Calculated properties

Mo(110)-(2×1)-O (θ = 1/2, 3-fold hollow sites), surface Mo atom (bonded to O and 10 Mo, and to C of the adsorbate; 1.1 Å below the adsorbate-free surface's top heavy atom) beside intact adsorbed CF2, adsorption density 0.89 nm⁻²
functional: r2SCAN on r2SCAN+rVV10 geometries
Bader charge of Mo (ground state): 0.64 e
Bader charge of Mo (with the core hole, counting its charge): 0.18 e

4H-SiC (P63mc), B on Si's site next to vanadium (V, which isn't a vacancy) on Si's site, 4H polytype, charge -1, spin 1/2, on the hexagonal site of Si and the quasi-cubic site of Si, about C1 symmetry, nucleus: C with 1 B at 1.73 Å, 2 Si at 1.87 to 1.88 Å and 1 V at 1.95 Å, 1.95 Å from the atom with the most spin
functional: PBEsol on HSE06 geometries
isotropic ¹³C hyperfine coupling a: -13.3 MHz
axial ¹³C hyperfine coupling b (A∥ = a + 2b): 1.53 MHz
net spin on the atom (in its Voronoi cell): -0.010 electrons